DFT results

[RPBE//rev-vdW-DF2] reaction Ru(tmm)(CO)* → Ru(tmm)* + CO* on Ru(10-11), tmm: trimethylenemethane: activation barrier relative to the adsorbed reactant = 0.09 eV
[rev-vdW-DF2] CH3OH(ads) → CH3(ads) + OH(ads) on Mo(321) (remark: this method missed its lab check): activation barrier relative to the adsorbed reactant = 0.79 eV, transition-state energy relative to the gas-phase reactant = -0.25 eV